First-principles data

HSE run on anatase TiO2, Zn dopant on a Ti site, overall spin moment 1 μB when the defect charge is -1, 0 μB when it is -2 (remark: one charge is never the lowest (negative U); from an extrapolated curve; such barriers missed their lab check, and real ones can be far lower) finished: Marcus capture barrier (electron capture at charge -1) = 0.26 eV
DD-r²SCAN run on cubic Y2O3 (Ia-3), interstitial O, net spin 1 μB at charge -1 and 0 μB at charge -2 (remark: one charge is never the lowest (negative U); the host also self-traps holes; such barriers missed their lab check, and real ones can be far lower) finished: Marcus capture barrier (hole capture at charge -2) = 0.11 eV
HISS run on wurtzite GaN (P6_3mc), Fe dopant on a Ga site neighboring a Ga vacancy, overall spin moment 2 μB when the defect charge is 0, 3 μB when it is -1 (remark: the spin is unsure; may be a broken-symmetry spin state; such barriers missed their lab check, and real ones can be far lower) finished: Marcus capture barrier (electron capture at charge 0) = 0.80 eV, Marcus capture barrier (hole capture at charge -1) = 0.47 eV
DD-r²SCAN run on monoclinic ZrO2 (P21/c), As on O's site, on the O site with 3 Zr neighbours at a mean 2.09 Å, net spin 0 μB at charge +7 and 1 μB at charge +6 (remark: it has rearranged away from the named sites; one charge is never the lowest (negative U); an unsure charge correction; the carrier changes its orbital on the way; one vibration describes it poorly; such barriers missed their lab check, and real ones can be far lower) finished: Marcus capture barrier (electron capture at charge +7) = 0.12 eV
HISS run on rock-salt MgO, Rh dopant on a Mg site, overall spin moment 1 μB when the defect charge is +2, 0 μB when it is +1 (remark: the carrier changes its orbital on the way; such barriers missed their lab check, and real ones can be far lower) finished: Marcus capture barrier (hole capture at charge +1) = 0.00 eV
HSE run on diamond cubic Si (Fd-3m), Au on Si's site next to Se on Si's site, net spin 1 μB at charge 0 and 0 μB at charge -1 (remark: such barriers missed their lab check, and real ones can be far lower) finished: Marcus capture barrier (electron capture at charge 0) = 0.00 eV, Marcus capture barrier (hole capture at charge -1) = 1.22 eV
r²SCAN run on zinc-blende GaAs, Ir dopant on a Ga site, overall spin moment 1 μB when the defect charge is +1, 2 μB when it is 0 (remark: the spin is unsure; such barriers missed their lab check, and real ones can be far lower) finished: Marcus capture barrier (electron capture at charge +1) = 0.37 eV, Marcus capture barrier (hole capture at charge 0) = 0.21 eV
HSE run on rutile GeO2 (P42/mnm), vacancy of Ge, net spin 2 μB at charge -2 and 1 μB at charge -3 (remark: other motions may carry the capture; the carrier moves to other atoms on the way, and a lower barrier may exist; the carrier changes its orbital on the way; such barriers missed their lab check, and real ones can be far lower) finished: Marcus capture barrier (hole capture at charge -3) = 0.06 eV
DD-r²SCAN run on w-AlN, Ta dopant on an Al site, overall spin moment 0 μB when the defect charge is +2, 1 μB when it is +1 (remark: such barriers missed their lab check, and real ones can be far lower) finished: Marcus capture barrier (electron capture at charge +2) = 1.11 eV, Marcus capture barrier (hole capture at charge +1) = 2.43 eV
HISS run on hexagonal La2O3, N dopant on an O site, total magnetic moment 0 μB for q = +7 and 1 μB for q = +6, metastable configuration at q = +7 (remark: it has rearranged away from the named sites; a lower electronic state was found; one charge is never the lowest (negative U); an unsure charge correction; other motions may carry the capture; such barriers missed their lab check, and real ones can be far lower) finished: Marcus capture barrier (electron capture at charge +7) = 2.18 eV
HISS run on 2H-MoS2 (P6_3/mmc), N dopant on a S site, overall spin moment 1 μB when the defect charge is 0, 0 μB when it is -1 (remark: such barriers missed their lab check, and real ones can be far lower) finished: Marcus capture barrier (hole capture at charge -1) = 0.31 eV
DD-r²SCAN run on rhombohedral AlLaO3, N dopant on an O site, overall spin moment 1 μB when the defect charge is +4, 0 μB when it is +3 (remark: it has rearranged away from the named sites; such barriers missed their lab check, and real ones can be far lower) finished: Marcus capture barrier (electron capture at charge +4) = 2.37 eV, classical capture barrier from the configuration-coordinate curves (hole capture at charge +3) = 0.05 eV, Marcus capture barrier (hole capture at charge +3) = 0.06 eV
DD-r²SCAN run on β-Si3N4 (P63/m), interstitial O next to interstitial O, net spin 0 μB at charge 0 and 1 μB at charge -1, in a metastable form at charge -1 (remark: a lower electronic state was found; other motions may carry the capture; such barriers missed their lab check, and real ones can be far lower) finished: Marcus capture barrier (electron capture at charge 0) = 1.61 eV
HISS run on tetragonal TiSrO3 (I4/mcm), Cd dopant on a Ti site, overall spin moment 1 μB when the defect charge is -1, 0 μB when it is -2 (remark: one charge is never the lowest (negative U); depends on the cell's size; may include a distortion of the host itself; from an extrapolated curve; such barriers missed their lab check, and real ones can be far lower) finished: Marcus capture barrier (electron capture at charge -1) = 0.46 eV, classical capture barrier from the configuration-coordinate curves (hole capture at charge -2) = 0.08 eV, Marcus capture barrier (hole capture at charge -2) = 0.09 eV
HISS run on monoclinic HfO2 (P21/c), Y on Hf's site next to a vacancy of O, on the O site with 3 Hf neighbours at a mean 2.08 Å, net spin 0 μB at charge -1 and 1 μB at charge -2 (remark: the pair isn't bound at some charges; from an extrapolated curve; such barriers missed their lab check, and real ones can be far lower) finished: Marcus capture barrier (electron capture at charge -1) = 0.11 eV
r²SCAN run on zinc-blende SiGe, P dopant on a Si site neighboring a Si vacancy, chemically ordered alloy, total spin moment of 2 μ_B in the -1 charge state and 1 μ_B in the -2 charge state (remark: the same atoms are lower as another defect; the spin is unsure; such barriers missed their lab check, and real ones can be far lower) finished: Marcus capture barrier (electron capture at charge -1) = 0.00 eV
r²SCAN run on quartz (SiO2) (P3_221), F dopant on an O site neighboring an O vacancy, total magnetic moment 0 μB for q = +3 and 1 μB for q = +2, metastable configuration at q = +2 (remark: one charge is never the lowest (negative U); the pair isn't bound at some charges; an unsure charge correction; one vibration describes it poorly; from an extrapolated curve; such barriers missed their lab check, and real ones can be far lower) finished: Marcus capture barrier (electron capture at charge +3) = 0.19 eV, Marcus capture barrier (hole capture at charge +2) = 0.04 eV
HISS run on β-Ga2O3 (C2/m), Zr on Ga's site next to a vacancy of Ga, on the Ga site with 4 O neighbours at a mean 1.84 Å and the Ga site with 4 O neighbours at a mean 1.84 Å, net spin 2 μB at charge +2 and 1 μB at charge +1 (remark: the same atoms are lower as another defect; one charge is never the lowest (negative U); the pair isn't bound at some charges; the carrier changes its orbital on the way; one vibration describes it poorly; the host also self-traps holes; such barriers missed their lab check, and real ones can be far lower) finished: Marcus capture barrier (hole capture at charge +1) = 0.02 eV
HISS run on zinc-blende GaP, P-on-Ga antisite defect, overall spin moment 0 μB when the defect charge is +2, 1 μB when it is +1 (remark: other motions may carry the capture; such barriers missed their lab check, and real ones can be far lower) finished: Marcus capture barrier (electron capture at charge +2) = 0.23 eV
HSE run on HfZrO4 (Pc), S on O's site, on the O site with 2 Hf + 1 Zr neighbours at a mean 2.11 Å, net spin 0 μB at charge +2 and 1 μB at charge +1, in a metastable form at charge +1 (remark: a lower electronic state was found; one charge is never the lowest (negative U); the carrier changes its orbital on the way; one vibration describes it poorly; such barriers missed their lab check, and real ones can be far lower) finished: Marcus capture barrier (electron capture at charge +2) = 0.02 eV
r²SCAN run on B4 ZnO, Ir dopant on a Zn site, overall spin moment 0 μB when the defect charge is +3, 1 μB when it is +2 (remark: one charge would lose its carrier to a band; such barriers missed their lab check, and real ones can be far lower) finished: Marcus capture barrier (electron capture at charge +3) = 0.05 eV, classical capture barrier from the configuration-coordinate curves (hole capture at charge +2) = 0.26 eV, Marcus capture barrier (hole capture at charge +2) = 0.24 eV
HSE run on α-Al2O3, Co dopant on an Al site, total magnetic moment 0 μB for q = 0 and 1 μB for q = -1, metastable configuration at q = -1 (remark: a lower electronic state was found; a real capture probably passes through an excited state; such barriers missed their lab check, and real ones can be far lower) finished: Marcus capture barrier (electron capture at charge 0) = 1.27 eV, classical capture barrier from the configuration-coordinate curves (hole capture at charge -1) = 1.22 eV, Marcus capture barrier (hole capture at charge -1) = 1.02 eV
DD-r²SCAN run on 4H-SiC (P63mc), vacancy of C next to interstitial H, on the hexagonal site of C, net spin 0 μB at charge +3 and 1 μB at charge +2, in a metastable form at charge +3 (remark: one charge is never the lowest (negative U); other motions may carry the capture; one vibration describes it poorly; such barriers missed their lab check, and real ones can be far lower) finished: Marcus capture barrier (electron capture at charge +3) = 1.17 eV